Calculated properties

1. orthorhombic CaPtSn2 (Cmcm, no. 63): DFT (r2SCAN) mean Bader charge (Ca) 1.39 e, mean Bader charge (Pt) -1.49 e, mean Bader charge (Sn) 0.05 e
2. monoclinic CaAuSi2 (P2_1/m, no. 11): DFT (r2SCAN) elastic constant (C11) 141 GPa, elastic constant (C12) 53.0 GPa, elastic constant (C13) 43.4 GPa, elastic constant (C22) 165 GPa, elastic constant (C23) 63.8 GPa, elastic constant (C33) 174 GPa